Calculated properties

With DFT-PBEsol, we obtain for hexagonal HfPd6Ge6 [P6/mmm] an energy of formation of -0.40 eV/atom.